Simulation summary

Crystal, System, Functional, Remark, Thermodynamic threshold energy at 0 K [eV]
the gas-phase dissociative ionization e⁻ + Zr(allyl)Cl3 → Zr(allyl)Cl2⁺ + Cl + 2 e⁻, -, CCSD(T)//ωB97X-D3(BJ), not checked against measurements, 11.36
gas-phase ion-pair formation e⁻ + Pt(MeCp)HMe2 → Pt(MeCp)Me2⁺ + H⁻ + e⁻, -, B2GP-PLYP-D3(BJ)//ωB97X-D3(BJ), not checked against measurements, 8.89
gas-phase dissociative electron attachment e⁻ + Cr(CO)5(SMe2) → Cr(CO)5⁻ + Me2S, -, PBE0-D3(BJ)//ωB97X-D3(BJ), not checked against measurements, -0.75
"dissociative ionization of the gas-phase pyridine adduct NbF5·py by electron impact into F⁺, neutral NbF4·py and 2 electrons", py: pyridine, ωB97M-V//ωB97X-D3(BJ), not checked against measurements, 22.78